DFT results

| compound | space group | system | method | calculated band gap [eV] |
|---|---|---|---|---|
| ZnSnO2 | #2 | (001) surface plane, 13.3-Å-thick slab | HISS | 2.75 |
| Li4OBr2 | #139 | - | hybrid DFT (HSE06) | 6.04 |
| RhKS2 | #12 | - | DD-PBE0 | 1.93 |
| AuBa2O2I | #166 | (11-20) surface plane, 10.8-Å-thick slab | revTPSS | 2.09 |
| BiBa2Li2Sb | #74 | - | hybrid DFT (HSE06) | 0.71 |
| La3Pd2CuAl3 | P-62m | (10-10) surface, 6.3 Å film | BLYP | 0.00 |
| NiCo2Si2 | Pmma | - | DFT (r2SCAN) | 0.00 |
| Sc6RuGa2 | P-62m | (10-10) surface, 19.8 Å film | HSE12 | 0.00 |
| GaCsCl3 | #2 | (010) surface plane, 6.6-Å-thick slab | HISS+SOC | 5.61 |
| PdRh2La2 | #71 | (100) surface plane, 9.1-Å-thick slab | hybrid DFT (HSE06) | 0.00 |
| Ge4Se5O3 | #1 | - | PBE0-1/3 | 3.86 |
| W2Pd3Pt3 | C222 | - | hybrid DFT (HSE06) | 0.00 |